Fe5Si3 in Pbam by DFT (r2SCAN) => electrons per atom (filled shells, Fe 3d) 6.9, band centre from the Fermi level (filled shells, Fe 3d) -2.74 eV, electrons per atom (filled shells, Si 3p) 3.0, band centre from the Fermi level (filled shells, Si 3p) -4.97 eV
C$_{18}$H$_{14}$Cl$_{2}$OTi in P-1 by r2SCAN+rVV10 => electrons per atom (filled shells, O 2p) 4.6, band centre from the valence band top (filled shells, O 2p) -4.61 eV, electrons per atom (filled shells, Cl 3p) 5.4, band centre from the valence band top (filled shells, Cl 3p) -2.61 eV
Ga$_{2}$Ni$_{6}$Er$_{3}$ in Im-3m by DFT (r2SCAN) => electrons per atom (filled shells, Ga 4p) 2.5, band centre from the Fermi level (filled shells, Ga 4p) -3.39 eV
Ba$_{6}$As$_{2}$ON in P2$_{1}$/c by r2SCAN+rVV10 => electrons per atom (filled shells, O 2p) 5.3, band centre from the Fermi level (filled shells, O 2p) -4.32 eV, electrons per atom (filled shells, N 2p) 4.8, band centre from the Fermi level (filled shells, N 2p) -2.27 eV
LaNaSiO$_{4}$ in Pnma by DFT (r2SCAN) => electrons per atom (filled shells, La 5d) 1.1, band centre from the valence band top (filled shells, La 5d) -2.65 eV, electrons per atom (filled shells, La 4f) 0.2, band centre from the valence band top (filled shells, La 4f) -1.67 eV, electrons per atom (filled shells, Si 3p) 0.9, band centre from the valence band top (filled shells, Si 3p) -3.58 eV
La4Si2O7Se3 in I41/amd by DFT (r2SCAN) => electrons per atom (filled shells, O 2p) 5.0, band centre from the valence band top (filled shells, O 2p) -4.36 eV, electrons per atom (filled shells, Se 4p) 4.6, band centre from the valence band top (filled shells, Se 4p) -1.40 eV
AuCuCa$_{2}$ in Amm2 by DFT (r2SCAN) => electrons per atom (filled shells, Cu 3d) 9.9, band centre from the Fermi level (filled shells, Cu 3d) -2.87 eV, electrons per atom (filled shells, Au 5d) 9.8, band centre from the Fermi level (filled shells, Au 5d) -5.08 eV
Rb$_{2}$SiCl$_{5}$F in I4mm by r2SCAN+rVV10 => electrons per atom (filled shells, F 2p) 5.6, band centre from the valence band top (filled shells, F 2p) -4.17 eV
Al$_{2}$MgSr$_{8}$ in Immm by DFT (r2SCAN) => electrons per atom (filled shells, Al 3p) 3.6, band centre from the Fermi level (filled shells, Al 3p) -0.93 eV
Y2NiAl2 in Immm by DFT (r2SCAN) => electrons per atom (filled shells, Y 4d) 2.0, band centre from the Fermi level (filled shells, Y 4d) -1.65 eV, electrons per atom (filled shells, Ni 3d) 8.8, band centre from the Fermi level (filled shells, Ni 3d) -1.86 eV, electrons per atom (filled shells, Al 3p) 2.5, band centre from the Fermi level (filled shells, Al 3p) -2.35 eV
Y2MoMnSi2C in Cm by DFT (r2SCAN) => electrons per atom (filled shells, Y 4d) 2.1, electrons per atom (filled shells, Mo 4d) 5.3, band centre from the Fermi level (filled shells, Mo 4d) -2.76 eV, electrons per atom (filled shells, Mn 3d) 5.7, band centre from the Fermi level (filled shells, Mn 3d) -2.49 eV, electrons per atom (filled shells, Si 3p) 3.0
Ag$_{2}$ZrY$_{3}$ in P4/mmm by DFT (r2SCAN) => electrons per atom (filled shells, Y 4d) 2.1, band centre from the Fermi level (filled shells, Y 4d) -1.54 eV, electrons per atom (filled shells, Zr 4d) 3.1, band centre from the Fermi level (filled shells, Zr 4d) -0.92 eV, electrons per atom (filled shells, Ag 4d) 9.7, band centre from the Fermi level (filled shells, Ag 4d) -5.29 eV